[r2SCAN+D3(BJ)] ZrTiVSe6 (space group Cm): average DOS within approximately ±0.2 eV of the Fermi level = 0.392 states/eV per atom, spin polarization P close to the Fermi level = 65.61 %, max. atomic spin moment ms = 1.423 μB
[HSE12s] TiNiAgAl (space group F-43m) (remark: without LO-TO splitting): top zone-centre optical mode = 335 1/cm